{"compound": "cubic RuCrVGe", "space_group": "No. 216", "method": "r2SCAN", "unscreened Drude plasma frequency ħω_p [eV]": 3.30, "energy of the lowest plasmon mode [eV]": 20.88, "solar absorptivity of the opaque material [%]": 47, "T_vis of a 10 nm film [%]": 14, "interband ε_2 averaged over 800–2500 nm": 21}
{"compound": "Mn2RhN", "space_group": "R-3m", "method": "r2SCAN", "unscreened Drude plasma frequency ħω_p [eV]": 4.04, "energy of the lowest plasmon mode [eV]": 10.32, "plasmonic figure of merit −ε′/ε″ at 633 nm": 0.26, "solar absorptivity of the opaque material [%]": 36, "T_vis of a 10 nm film [%]": 26, "interband ε_2 averaged over 800–2500 nm": 51}